When FrScSe2 (11-20) (P63/mmc) (thickness t = 10.0 Å) is calculated with r2SCAN, the ionisation energy is 3.98 eV.
When a (010) film of Mg2BN2Br (about 10 Å thick, with Al for the outermost B) is calculated with WC, the ionisation energy is 4.92 eV.
We ran HSE06+D3 on a sheet of SiP (R-3m) (2 layers) and found that its ionisation energy is 5.88 eV.
We ran vdW-DF3-opt2 on a neutral Se_{Te} center in a sheet of CuBiSeTe (supercell of 32 atoms) and found that its ionisation energy is 5.13 eV.
We ran sX-LDA on the (11-20) surface of Rb2LiAlF6 (P-3m1) (5.9 Å film) and found that its ionisation energy is 9.45 eV.
We ran HISS on AuCoO2 (11-20) (R-3m) (thickness t = 10.0 Å) and found that its ionisation energy is 4.96 eV.
When a 2D sheet of SnSSe (P63mc) (number of layers: 4) is calculated with PBE0@PBE (remark: doubtful), the ionisation energy is 7.26 eV.
When K3NbSe2Te2 (110) (Fmm2) (thickness t = 16.2 Å) is calculated with HSE06, the ionisation energy is 5.59 eV.
We ran LDA on the (001) surface of K2SbBr5 (C2) (15.7 Å film) and found that its ionisation energy is 5.86 eV.
When a 2D sheet of Sb2AsS2 (C2/m) (number of layers: 3) is calculated with HISS+SOC (remark: doubtful: this k-mesh is coarse for a metal), the ionisation energy is 4.81 eV.
When GaB3N3P (11-20) (P3m1) (thickness t = 4.3 Å) is calculated with HSE06, the ionisation energy is 5.50 eV.
When Na4AgI5 (11-20) (R-3m) (thickness t = 4.5 Å) is calculated with HSE06, the ionisation energy is 6.17 eV.
When CsKPdH2 (110) (I4mm) (thickness t = 9.0 Å) is calculated with PBEsol, the ionisation energy is 3.13 eV.
We ran PBEsol on a (100) slab of TlInSe (roughly 11 angstroms thick, using the ordered phase's crystallographic axes, outermost thallium atoms replaced by potassium) and found that its ionisation energy is 2.34 eV.
When HNiOCl (010) (R3m) (thickness t = 8.1 Å) is calculated with PBEsol, the ionisation energy is 5.95 eV.
When Sr3Cd2P4 (010) (C2/m) (thickness t = 4.3 Å) is calculated with r²SCAN+D3(BJ)-ATM, the ionisation energy is 3.10 eV.